First-principles data

palladium (Fm-3m), interstitial I atom (I_i), iodine in its most stable position, adjacent to 10 Pd, with off-site displacement of host Pd by r2SCAN (remark: run without spin, though r2SCAN would give the crystal moments) → shortest I-Pd distance 2.33 Å, distance of I from the nearest ideal Pd site (a vacated one) 1.02 Å